With DFT (PBEsol), we obtain for sigma-Ta2Al [P42/mnm] (under uniaxial strain of +1% in the [100] direction) an average DOS within approximately ±0.4 eV of the Fermi level of 0.633 states/eV per atom, an energy relative to the unstrained structure of 1.446 meV per atom and a uniaxial tensile stress (negative in compression) of 2.796 GPa.
With DFT (PBEsol), we obtain for PuAl3 [R-3m] (remark: not the ground state) an average DOS within approximately ±0.4 eV of the Fermi level of 1.671 states/eV per atom, an electron spin polarization in an energy window around E_F of 72.41 % and a maximum local spin moment of 4.802 μ_B.
With r2SCAN+SOC, we obtain for LuNi2Ge2 [I4/mmm] (cell parameters taken from UNi2Ge2) an average DOS within approximately ±0.4 eV of the Fermi level of 0.621 states/eV per atom.
With v2-sregTM, we obtain for OsGaO4 [P21/c] (-1% (100) biaxial strain) an average DOS within approximately ±0.4 eV of the Fermi level of 0.539 states/eV per atom.
Calculations on Sb3Ga3N5As [P3m1] with HSE06+D3(BJ) yield an average DOS within approximately ±0.4 eV of the Fermi level of 0.152 states/eV per atom.
With MVS, we obtain for Ta2MoPd9 [P4/mmm] an average DOS within approximately ±0.4 eV of the Fermi level of 0.636 states/eV per atom, an electron spin polarization in an energy window around E_F of 38.78 % and a maximum local spin moment of 2.836 μ_B.
With r2SCAN+rVV10, we obtain for ZrTi4Se10 [P-3m1] (1 GPa) an average DOS within approximately ±0.4 eV of the Fermi level of 0.292 states/eV per atom.
Calculations on TaNb5C3S6 [Cm] with HSE03 yield an average DOS within approximately ±0.4 eV of the Fermi level of 0.239 states/eV per atom.